Simulation summary

When hexagonal hafnium diboride (P6/mmm, No. 191) (AlB$_2$-type phase, under pure shear stress on (10$\bar{1}$0) along [$\bar{1}$2$\bar{1}$0]) is calculated with DFT (r2SCAN), the d$_{min}$(B–B) at peak stress (neighbor pairs of the unstrained lattice) is 1.66 Å, the largest separation of initially neighboring boron atoms at the highest stress reached is 2.21 Å, the smallest hafnium–boron separation at maximum stress between atoms that were neighbours at zero strain is 2.44 Å and the length of the longest original Hf–B bond at the stress maximum is 2.61 Å.